crystal, symmetry, case, method, remark, result
hexagonal MoP, P-6m2, "manganese diffusing by the vacancy mechanism, substitutional on the Mo site, paired with V_Mo", optB86b-vdW on r2SCAN geometries, not checked against measurements, solute-vacancy binding energy (positive if they attract) 0.02 eV
"elementary step CoCl2* → CoCl* + Cl* on CoSi(100) (Co/Si termination, CH3 precoverage 6.8 nm⁻²)", -, 1.17 nm² surface supercell, harmonic transition-state theory on rev-vdW-DF2, "this method missed its lab check on clean surfaces' barriers; the barrier may be too high, as the path starts above the reactants' lowest state; the layer rearranges into a higher form than its reference, and a lower one may exist", "log10 of the reaction probability per collision from the gas (300 °C, if the layer doesn't block it) 0.0"
atomic Ni adsorbed on Ni-terminated δ-Ni2Si(100) (axes b < a < c) precovered with 5.7 CO per nm², -, 1.05 nm² cell, rev-vdW-DF2, -, net Bader charge on the adsorbate 0.05 e; work function change on adsorption 0.06 eV; highest harmonic wavenumber of the adsorbate 252 cm-1
MoS2, -, "lattice Mo atom given an initial recoil energy, polytype 2H, knock-on atom with 6 bonds to S, 150-atom box at 0 K, r2SCAN+rVV10 cell parameters, knock-on direction roughly 3° from [-1010] and 38° away from heading toward a bonded neighbor, S atom 1.9 Å ahead lying 1.5 Å off the launch axis, initial kinetic energy 42.8 eV, one simulation", HSE06 on r2SCAN geometries, not checked against measurements, potential energy over the perfect crystal's (at the trajectory's highest frame) 35.25 eV
OH-terminated α-cristobalite SiO2(101) with 4.9 single Si-OH groups per nm², -, "band of the O-H stretch of hydrogen-bonded OH bonded to Si (the lower in wavenumber of 2 such; one mode per cell) at the reacting site after the step O-HfCl3* + glycol → O-HfCl2(OCH2CH2OH)* + HCl (earlier: HfCl4 binds at O-H and loses Cl as HCl), 1.6 nm² supercell", r2SCAN+rVV10, the product may have lower forms, mean length of the stretching bonds 0.988 Å; Cartesian force constant between the bond's two atoms (along the bond) 37.0 eV/Å²; hydrogen-bond length from H to O 1.66 Å
Zn-doped (20-21)[1-210] symmetric tilt grain boundary in hcp Ru, -, with 1.39 solute atoms per square nanometre, GGA-PBEsol, the same calculation in r2SCAN missed its lab check, segregation energy from its most stable site in bulk Ru (negative if bound) (most stable site) -0.74 eV
amorphous oxide with a metal composition of In:Ga:Zn = 2:3:1, -, "In atom (bonded to 6 O; 2.61 Å from the defect) at interstitial H (charge -1; as a hydroxyl; nearest metals Ga at 2.5 Å, In at 2.6 Å, In at 2.7 Å, In at 3.0 Å and In at 3.2 Å)", LAK on r2SCAN geometries, "such values missed their lab check, which had only other elements; a learned potential made the glass; it may ionize in a larger cell; metals trap two of the electrons, and in HSE06 such forms are almost never as stable as charge +1", quadrupole coupling C_Q of ¹¹⁵In -111 MHz
a-In-Zn-O (cation ratio In:Zn = 1:3), -, "O atom (bonded to 3 Zn; 3.32 Å from the defect) at interstitial H (charge +1; as a hydroxyl; nearest metals Zn at 2.4 Å, Zn at 2.5 Å, Zn at 2.7 Å, In at 2.8 Å and Zn at 3.0 Å)", r²SCAN, "not checked against measurements; a learned potential made the glass; without the cell's charged background, about 0.2 eV higher per unit of positive charge; with the core hole its sign may differ", initial-state O 1s binding-energy shift (relative to its element's mean in the defect-free film) -0.39 eV; initial-state O 1s binding-energy shift (relative to the same atom without the defect) 0.07 eV
Ba-doped rock-salt MgO (4 Ba replacing Mg in 16 formula units), -, "1 SQS cell, unstressed, sp. gr. P1, apc ≤ bpc ≤ cpc, monodomain, 0 K, const. strain", DFT-LDA, "the same calculation in r2SCAN+rVV10 missed its lab check; the rock-salt cell is probably only metastable; the rock-salt cell is partly reconstructed; r2SCAN+rVV10 misses the rise in permittivity seen in real (Be,Mg)O films", mean static permittivity 13.7; static permittivity along b 12.2; static permittivity along c 14.6
zinc-blende ZnSe, F-43m, "P on Se's site, net spin 0 μB at charge +1 and 1 μB at charge 0", HSE, one vibration describes it poorly; from an extrapolated curve; such values missed their lab check, "Huang Rhys factor (charge +1, from the geometry of charge 0) 31"
gaseous Ir(acac)(cod), -, "name: (acetylacetonato)(1,5-cyclooctadiene)iridium", binary-encounter-Bethe (BEB) theory on G0W0 levels//ωB97X-D3(BJ), not checked against measurements, peak total electron-impact ionization cross section 47.2 Å²; electron energy at the peak of the ionization cross section 72 eV
"N atom transfer from adsorbed HCN to the Al-terminated NiAl(100) surface, leaving CH*", -, -, r2SCAN+rVV10//rev-vdW-DF2, not checked against measurements, reaction energy (each species adsorbed separately) -0.97 eV
a-In-Zn-O (cation ratio In:Zn = 2:1), -, "O atom (bonded to 3 In; to 3 In and 1 Zn without the defect; 2.77 Å from the defect) at an O vacancy holding one H (charge +1; as H on metal; the missing O was bonded to 3 In; nearest metals In at 2.0 Å, In at 2.3 Å, In at 2.4 Å, In at 3.1 Å and In at 3.2 Å)", r²SCAN, such values missed their lab check; a learned potential made the glass; the structure isn't a minimum in HSE06, quadrupole coupling C_Q of ¹⁷O 4.57 MHz; field-gradient asymmetry η 0.62
interstitial O in amorphous In-Zn oxide (In:Zn = 1:1), -, -, HSE06 (relaxed in HSE06), a learned potential made the glass; not checked against measurements; it may sooner change its charge at most sites; a lower hop is often missed; the sites that gave a value needn't be typical, "standard deviation over sites of the lowest single-hop barrier (charge -2, the spare oxide ion moves on) 0.25 eV"
reaction TiCpCl3* + SiI3* → TiCpCl2* + SiClI3* on Si-terminated C49-TiSi2(021) (axes a < c < b), -, -, harmonic transition-state theory on RPBE//rev-vdW-DF2, "the surface itself rearranges; only an estimate, as no saddle converged; further bonds break past the saddle", "log10 of the backward rate constant in s⁻¹ (300 °C, per site at unit coverages) 1.1"
hydroxyl-covered (0001) face of hexagonal La2O3 with an areal density of 10.0 OH nm⁻², -, "reaction O-AlEt2* + H2O → O-AlEt(OH)* + C2H6 (co-reactant's ligand exchange; following O-H* + AlEt3 → O-AlEt2* + C2H6; the grafted Al is bonded to one O and one OH of the surface), surface cell area 1.20 nm²", r2SCAN+rVV10, not checked against measurements, "adsorption energy before reaction (negative if bound) -0.81 eV; reaction energy (from the separated reactants to the separated products) -1.38 eV; reaction energy (from the separated reactants to the separated products, at the best site found) -2.02 eV; reaction energy (from the separated reactants to the adsorbed products, before desorption) -1.75 eV; desorption energy of the gaseous product 0.37 eV"